{"formula": "tetrafluoromethane", "sg": "C2/c, monoclinic", "case": "at p = 4 GPa", "xc": "vdW-DF-C09", "remark": "without LO-TO splitting", "highest optical phonon frequency at Γ [cm^-1]": 1268}